Calculated properties

Formula	Symmetry	System	Method	Result	lab value
SnSi4C5	P3m1	(11-20) plane strained biaxially by +1%	PBE	softest optical mode frequency at q = 0 (negative if unstable) 102.0 cm^-1	-
SnGe3S4	Cmmm	-	SevenNet-0 (machine-learned potential)	softest optical mode frequency at q = 0 (negative if unstable) -178.9 cm^-1	-
Sc4GaN5 (scandium gallium nitride)	I4/mmm	-	PBE	softest optical mode frequency at q = 0 (negative if unstable) -68.63 cm^-1	-
HgMgSe2 (mercury magnesium selenide)	P3m1	-	PBE	softest optical mode frequency at q = 0 (negative if unstable) 34.55 cm^-1	-
GaBNAs	P-6m2	-	PET-OMAD-S+D3(BJ) (machine-learned potential)	softest optical mode frequency at q = 0 (negative if unstable) -31.86 cm^-1	-
WMo3Se8 (tungsten molybdenum selenide)	P-6m2	[0001]–[11-20] shear strain: +1.5%	PBE+D3(BJ)	softest optical mode frequency at q = 0 (negative if unstable) 18.30 cm^-1; direction-averaged optical dielectric constant 14.02; directionally averaged long-wavelength refractive index 3.744	-
anatase HfO2	I41/amd	-	PBEsol	softest optical mode frequency at q = 0 (negative if unstable) 115.5 cm^-1; direction-averaged optical dielectric constant 4.140	HfO2 (phase not stated): electronic permittivity = 4 (from refractive index squared)
manganese(II) fluoride (MnF2)	-	freestanding sheet	PBEsol+U	softest optical mode frequency at q = 0 (negative if unstable) 258.7 cm^-1	-